Simulation summary

At the harmonic transition-state theory on optB88-vdW//rev-vdW-DF2 level, CH₂C* → CH₂* + C* on Al/Rh-terminated RhAl(110) (remark: the same calculation in rev-vdW-DF2 missed its lab check on barriers) shows a log10(kf/s⁻¹) at 200 °C of -10.1, a log10(kf/s⁻¹) at 300 °C of -6.1, a log10(kf/s⁻¹) at 400 °C of -3.2 and a lg(k_rev/s⁻¹) at 300 °C, site-normalised, unit coverages of 6.3. According to harmonic transition-state theory on rev-vdW-DF2, decomposition of adsorbed Ti(NH₂)F₄ to adsorbed TiF₄ and adsorbed NH₂ on N/Ti-terminated TiN(100) (remark: this method missed its lab check on barriers) has a log10(kf/s⁻¹) at 200 °C of -0.2, a log10(kf/s⁻¹) at 300 °C of 2.1, a log10(kf/s⁻¹) at 400 °C of 3.7 and a lg(k_rev/s⁻¹) at 300 °C, site-normalised, unit coverages of 5.8. At the harmonic transition-state theory on r2SCAN+rVV10//rev-vdW-DF2 level, surface decomposition of SiClCH₃* to SiCH₃* + Cl* on the Si termination of tetragonal-phase WSi₂(112) (remark: the same calculation in rev-vdW-DF2 missed its lab check on barriers) shows a log10(kf/s⁻¹) at 200 °C of 8.5, a log10(kf/s⁻¹) at 300 °C of 9.2, a log10(kf/s⁻¹) at 400 °C of 9.7 and a lg(k_rev/s⁻¹) at 300 °C, site-normalised, unit coverages of 6.1. According to harmonic transition-state theory on rev-vdW-DF2, the reaction MoCp(CO)(NO)* → MoCp(CO)* + NO* on Mo(110) (remark: this method missed its lab check on barriers; an earlier saddle may be higher) has a log10(kf/s⁻¹) at 200 °C of 3.5, a log10(kf/s⁻¹) at 300 °C of 5.2 and a log10(kf/s⁻¹) at 400 °C of 6.4. According to harmonic transition-state theory on r2SCAN+rVV10//rev-vdW-DF2, decomposition of adsorbed SiH₃SiH₂ to adsorbed SiH₃ and adsorbed SiH₂ on Co/Si-terminated CoSi₂(110) (remark: the same calculation in rev-vdW-DF2 missed its lab check on barriers; a bond is so stretched that an adsorbate may be little more than its pieces; the barrier may be far too high, as the path may not begin at the reactant's lowest pose; an earlier saddle may be higher) has a log10(kf/s⁻¹) at 200 °C of 6.7, a log10(kf/s⁻¹) at 300 °C of 7.7 and a log10(kf/s⁻¹) at 400 °C of 8.5. At the harmonic transition-state theory on RPBE//rev-vdW-DF2 level, surface decomposition of SiCl₂F* to SiCl₂* + F* on the Si termination of tetragonal-phase MoSi₂(112) (remark: the saddle has no imaginary mode on a rigid slab) shows a log10(kf/s⁻¹) at 200 °C of 4.3, a log10(kf/s⁻¹) at 300 °C of 5.7, a log10(kf/s⁻¹) at 400 °C of 6.6 and a lg(k_rev/s⁻¹) at 300 °C, site-normalised, unit coverages of 5.7. At the harmonic transition-state theory on r2SCAN+rVV10//rev-vdW-DF2 level, the dissociation step *CH₃NC(C)O → *CH₃NCO + *C on the (101̄1) facet of Ru (remark: the same calculation in rev-vdW-DF2 missed its lab check on barriers) shows a log10(kf/s⁻¹) at 200 °C of 6.8, a log10(kf/s⁻¹) at 300 °C of 7.9, a log10(kf/s⁻¹) at 400 °C of 8.7 and a lg(k_rev/s⁻¹) at 300 °C, site-normalised, unit coverages of 0.7. At the harmonic transition-state theory on r2SCAN+rVV10//rev-vdW-DF2 level, the reaction CH3CH2OH* → CH3CHOH* + H* on W(110) (remark: the same calculation in rev-vdW-DF2 missed its lab check on barriers) shows a log10(kf/s⁻¹) at 200 °C of 6.6, a log10(kf/s⁻¹) at 300 °C of 7.6, a log10(kf/s⁻¹) at 400 °C of 8.3, a lg(k_rev/s⁻¹) at 300 °C, site-normalised, unit coverages of 1.3 and a log10 of the probability of reaction per surface impingement from the gas at 300 °C of -0.1. At the harmonic transition-state theory on optB88-vdW//rev-vdW-DF2 level, the reaction CH3N(C)CH2CH2N(CH3)CH3* → CH3N(C)CH2CH2N(CH2)CH3* + H* on Al/Ni-terminated NiAl(110) (remark: the same calculation in rev-vdW-DF2 missed its lab check on barriers) shows a log10(kf/s⁻¹) at 200 °C of -2.1, a log10(kf/s⁻¹) at 300 °C of 0.5, a log10(kf/s⁻¹) at 400 °C of 2.3 and a lg(k_rev/s⁻¹) at 300 °C, site-normalised, unit coverages of 5.0. At the harmonic transition-state theory on optB88-vdW//rev-vdW-DF2 level, SiCl₂I₂* → SiClI₂* + Cl* on C49 TiSi₂(021) (Si-terminated, a < c < b setting) (remark: the same calculation in rev-vdW-DF2 missed its lab check on barriers; a lower path, on which other bonds change too, may exist) shows a log10(kf/s⁻¹) at 200 °C of 6.9, a log10(kf/s⁻¹) at 300 °C of 7.8, a log10(kf/s⁻¹) at 400 °C of 8.5 and a log10 of the probability of reaction per surface impingement from the gas at 300 °C of -3.3. According to harmonic transition-state theory on r2SCAN+rVV10//rev-vdW-DF2, BHN(C(CH₃)(NCH₃))(CH₃)* → Me-amd* + BH* on the Ni(111) surface (Me-amd: N,N'-dimethylacetamidinate) (remark: the same calculation in rev-vdW-DF2 missed its lab check on barriers) has a log10(kf/s⁻¹) at 200 °C of 4.5, a log10(kf/s⁻¹) at 300 °C of 6.0, a log10(kf/s⁻¹) at 400 °C of 7.1 and a lg(k_rev/s⁻¹) at 300 °C, site-normalised, unit coverages of 8.8. At the harmonic transition-state theory on r2SCAN+rVV10//rev-vdW-DF2 level, CH₂CHCH₂* ⟶ CH₂CCH₂* + H* at the Ni-terminated (100) facet of δ-phase Ni₂Si (lattice constants b < a < c) (remark: the same calculation in rev-vdW-DF2 missed its lab check on barriers) shows a log10(kf/s⁻¹) at 200 °C of 2.0, a log10(kf/s⁻¹) at 300 °C of 3.9, a log10(kf/s⁻¹) at 400 °C of 5.2 and a lg(k_rev/s⁻¹) at 300 °C, site-normalised, unit coverages of 8.9.